Simulation summary

Ni₄Pd (R3̄m); DFT (PBE); mean atomic volume: 12.0 A^3/atom